Simulation summary

AlLa2Y (I-4m2) by r²SCAN -> volumetric mass density 5.495 g/cm3, average distance from each atom to its closest neighbor 3.450 Å, cell parameter a 4.879 Å, c-axis lattice parameter 9.997 Å, ⟨d⟩ from the Al site to its 12 NNs 3.478 Å
Bi1 C2 O6 Sb1 (R3m, No. 160) by HSE06+D3 -> volumetric mass density 5.557 g/cm3, average distance from each atom to its closest neighbor 1.524 Å, cell parameter a 4.992 Å, c-axis lattice parameter 18.72 Å, average distance from Bi to its 6 nearest neighbors 2.502 Å, average distance from Sb to its 6 nearest neighbors 2.502 Å
ordered Cs0.5K1.5Te (P-4m2, No. 115) by r²SCAN -> volumetric mass density 2.819 g/cm3, average distance from each atom to its closest neighbor 3.619 Å, cell parameter a 5.949 Å, c-axis lattice parameter 8.411 Å, ⟨d⟩ from the Te site to its 8 NNs 3.644 Å
Mg1 O1 (P63mc, No. 186) by r²SCAN -> volumetric mass density 2.817 g/cm3, average distance from each atom to its closest neighbor 1.974 Å, cell parameter a 3.234 Å, ⟨d⟩ from the Mg site to its 4 NNs 1.976 Å; vs experiment: Mg1 O1 (Fm-3m): density = 3.5 g/cm³ (pore-free)